Calculated properties

Within DFT-PBEsol, an individual Zr atom on the (100) surface of Pt (remark: the same calculation in r2SCAN+rVV10 missed its lab check on metal adatoms) is found to have an Eb of the adatom relative to the free atom (negative = bound) of -9.767 eV.
Pd/β-Si3N4(0001) (single adatom, clean surface) was studied in DFT-PBEsol (remark: the same calculation in r2SCAN+rVV10 missed its lab check on metal adatoms; the surface is metastable, as it has a lower form), where its Eb of the adatom relative to the free atom (negative = bound) equals -4.519 eV.